Within r²SCAN, Mo3Cr3Ge2 (Pmm2) is found to have a mean Bader basin volume (Mo) of 15.3 Å³, a mean Bader basin volume (Cr) of 11.5 Å³ and a mean Bader basin volume (Ge) of 16.0 Å³.

Al3CuNiRhZr3 (P-6) was studied in r²SCAN, where its mean Bader basin volume (Zr) equals 14.4 Å³, its mean Bader basin volume (Ni) equals 24.5 Å³, its mean Bader basin volume (Rh) equals 26.1 Å³, its mean Bader basin volume (Cu) equals 20.9 Å³ and its mean Bader basin volume (Al) equals 11.3 Å³.